Computed values

HSE06+BSE gives tetragonal aluminium monoxycarbide [I-42d, tetragonal] a n at 589 nm including e–h interaction of 2.440. As measured, Al2CO (hexagonal, P63mc) has a refractive index of 2.16 (at 589 nm, along c).
HSE06+BSE gives cubic magnesium monoxide [Fm-3m, cubic] (+1% uniaxial strain along [111]) a n at 589 nm including e–h interaction of 1.855. Experimentally, unstrained MgO (fcc, Fm-3m) has a refractive index of 1.736 (at 589 nm).
HSE06+BSE gives cubic magnesium orthogermanate [Fd-3m, cubic] a n at 589 nm including e–h interaction of 1.841. Experimentally, it has a refractive index of 1.768 (spinel, at 589 nm).
HSE06+BSE predicts that rhombohedral yttrium monoaluminate [R-3c, rhombohedral] has a n at 589 nm including e–h interaction of 2.020. In the lab, YAlO3 (Pnma) shows a refractive index of 1.95.
HSE06+BSE predicts that tetragonal BiAlO3 [P4mm, tetragonal] (at 10 GPa) has a n at 589 nm including e–h interaction of 2.635.
HSE06+BSE predicts that tetragonal NbSbP2O10 [P4mm, tetragonal] (+0.8% biaxial strain in the (001) plane) has a n at 589 nm including e–h interaction of 1.968.
HSE06+BSE gives rhombohedral Sc2BaSnO6 [R3, rhombohedral] (on the lattice of Sc2PbSnO6) a n at 589 nm including e–h interaction of 2.129.
HSE06+BSE predicts that chalcopyrite beryllium silicon nitride (+1.5% biaxial strain in the (100) plane) has a n at 589 nm including e–h interaction of 2.184.